Q: What does G₀W₀@r2SCAN give for Tl3TmF6 [P21/c] (remark: 4f levels left out)?
A: The calculated least direct gap by G0W0, before the exciton is 6.74 eV.

Task: estimate the G₀W₀@r2SCAN result for Li4Al3NbO8 [R3m] (gap: G0W0).
Answer: calculated least direct gap by G0W0, before the exciton 3.25 eV

Q: What does G₀W₀@r2SCAN give for RbErSbF7 [Cmcm] (gap: G0W0) (remark: 4f levels left out)?
A: The calculated least direct gap by G0W0, before the exciton is 7.92 eV.

Task: estimate the derived from G₀W₀@r2SCAN result for HgTc2O8 [P-3].
Answer: calculated least direct gap by G0W0, before the exciton 4.50 eV

Task: estimate the G₀W₀@r2SCAN result for NaN3 [C2/m] (gap: G0W0).
Answer: calculated least direct gap by G0W0, before the exciton 8.56 eV

Q: What does G₀W₀@r2SCAN give for Ca2Ge3F15 [P1] (gap: G0W0) (remark: may be a smaller cell's indirect gap)?
A: The calculated least direct gap by G0W0, before the exciton is 9.16 eV.

Q: What does G₀W₀@r2SCAN give for Na3TlF6 [P31c] (gap: G0W0)?
A: The calculated least direct gap by G0W0, before the exciton is 7.53 eV.

Task: estimate the G₀W₀@r2SCAN result for Li2Sn(OH)6·2H2O [P21/c].
Answer: calculated least direct gap by G0W0, before the exciton 7.95 eV